Computed values

[HSE06] V_N near the interfaces of SiO2 on polar-terminated Al0.25Ga0.75N, 5.8 Å into the Al0.25Ga0.75N from interface 2, the N face, (000-1), of Al0.25Ga0.75N against SiO2, at a site bonded to 2 Al + 2 Ga, Fermi level at the VBM of Al0.25Ga0.75N, against N2 molecules (remark: one site in one model; includes a wider rearrangement of the stack; not converged with the cell's size; an unsure charge correction; not checked against measurements): ΔEf, charge state +3 = -0.03 eV
[HSE06] an O vacancy in amorphous In-Sn-Zn oxide (In:Sn:Zn = 4:1:1), mean over 4 sites with 3 In + 1 Zn around the O site, Fermi level at the conduction band minimum, against ½O2 (remark: a learned potential made the glass; not checked against measurements): ΔEf (charge +2) = 1.47 eV
[optB88-vdW//rev-vdW-DF2] C2H5 adsorbed on the Ir(111) surface with 1.9 preadsorbed Cp ligands per nm², A = 1.61 nm² (remark: the same calculation in rev-vdW-DF2 missed its lab check on clean surfaces; the layer has a lower arrangement that the search missed): ΔEf [CH4(g)/H2(g) reference] = 0.70 eV
[r²SCAN+rVV10//rev-vdW-DF2] cyclo[CCHCHCHCHCH] adsorbed on Si-terminated Mo3Si(110) precovered with 17.7 Si per nm², A = 1.35 nm² (remark: the same calculation in rev-vdW-DF2 missed its lab check on clean surfaces; the surface itself rearranges; the search may have missed a lower arrangement of the layer): ΔEf [CH4(g)/H2(g) reference] = 6.74 eV, change in adsorption energy relative to the clean surface (positive = weaker binding) = -0.29 eV
[RPBE//rev-vdW-DF2] CHCHCH on Si-terminated Mo5Si3(110) (remark: the same calculation in rev-vdW-DF2 missed its lab check): ΔEf [CH4(g)/H2(g) reference] = 3.97 eV
[RPBE//rev-vdW-DF2] HCOO adsorbate on Rh(100) (remark: the same calculation in rev-vdW-DF2 missed its lab check): ΔEf (vs. H2O(g), CH4(g), H2(g)) = 1.84 eV
[r2SCAN] hafnium substituting for indium near the interface of amorphous HfO2 on amorphous In3GaZn2O8, 4.6 Å into the amorphous In3GaZn2O8 from interface 1, at a site bonded to 6 O, Fermi level at the VBM of amorphous In3GaZn2O8, against hcp Hf and tetragonal In (remark: one site in one model; not checked against measurements): ΔEf, charge state +1 = -6.98 eV
[HSE06] a Ga vacancy near the interface of HfO2 on GaAs(110), 7.1 Å into the GaAs from interface 2, the lower (110) face of GaAs against HfO2, at a site bonded to 4 As, Fermi level at the VBM of GaAs, against α-Ga (remark: one site in one model; the defect moves or rebonds away from this site; a hybrid's energy for a metal is a doubtful reference; not checked against measurements): ΔEf, charge state +3 = 3.22 eV, ΔEf, charge state +2 = 3.55 eV, ΔEf, charge state +1 = 3.29 eV, ΔEf, charge state 0 = 4.13 eV
[optB88-vdW//rev-vdW-DF2] Si(CH3)2(OC(CF3)(CHC(CF3)(O))) adsorbed on Cu(111) (remark: the same calculation in rev-vdW-DF2 missed its lab check): E_f vs. CH4(g), SiH4(g), H2O(g), HF(g) and H2(g) = 8.53 eV
[r²SCAN+rVV10//rev-vdW-DF2] SiF3 adsorbate on the Si-terminated (011) surface of IrSi (axis setting b < a < c) precovered with 15.3 Si atoms per nm², A = 1.57 nm² (remark: the same calculation in rev-vdW-DF2 missed its lab check on clean surfaces; the surface itself rearranges; the layer is metastable): ΔEf (vs. HF(g), SiH4(g), H2(g)) = -5.15 eV, change in adsorption energy relative to the clean surface (positive = weaker binding) = 0.41 eV
[RPBE//rev-vdW-DF2] AlH(CH3) on iPr-amd-precovered Al/Ni-terminated NiAl(110) (1.2 iPr-amd/nm²), 1.64 nm² cell, iPr-amd: N,N'-diisopropylacetamidinate (remark: the same calculation in rev-vdW-DF2 missed its lab check on clean surfaces): E_f relative to Al(s) and CH4(g) = 0.05 eV
[r2SCAN] interstitial C near the interface between nitrided SiO2 and the polar faces of 4H-SiC, 0.6 Å into the amorphous SiO2 from interface 2, the C face, (000-1), of 4H-SiC against nitrided SiO2, bonded to 2 C at charge +2, bonded to 1 C + 3 Si at charge -2, Fermi level at the VBM of 4H-SiC, against graphite (remark: one site in one model; includes a wider rearrangement of the stack; the defect moves or rebonds away from this site; not converged with the cell's size; not checked against measurements): ΔEf, charge state +1 = -0.06 eV
[optB88-vdW//rev-vdW-DF2] atomic Ir adsorbed on Al/Ir-terminated IrAl(110) precovered with 4.9 AlCl per nm², A = 1.02 nm² (remark: the same calculation in rev-vdW-DF2 missed its lab check on clean surfaces; the layer rearranges into a higher form than its reference, and a lower one may exist): formation energy relative to Ir(s) = -0.24 eV, change in adsorption energy relative to the clean surface (positive = weaker binding) = -1.79 eV
[HISS] As_Ga near the Al2O3/GaAs(001) interface with As termination of the GaAs, 5.2 Å into the GaAs from interface 2, the lower As-terminated (001) face of GaAs against Al2O3, at a site bonded to 4 As, Fermi level at the VBM of GaAs, against grey As and α-Ga (remark: one site in one model; a hybrid's energy for a metal is a doubtful reference; not checked against measurements): ΔEf, charge state +2 = 1.31 eV, ΔEf, charge state +1 = 1.82 eV, ΔEf, charge state 0 = 2.68 eV
[rev-vdW-DF2] Al(CH3)2 on Al-precovered (17.1 nm⁻²), Al-terminated Al3Ti(110), A = 1.4 nm² (remark: this method missed its lab check on clean surfaces): formation energy relative to Al(s), CH4(g) and H2(g) = 0.74 eV
[HSE06] hydrogen interstitial (H_i) in amorphous In-Sn oxide with In:Sn = 5:1, averaged over sites, EF = CBM, ½H2 reference (remark: a learned potential made the glass; not checked against measurements): ΔEf (charge +1) = -1.34 eV, DFE in charge state -1 (hydride only in charge state -1) = 1.63 eV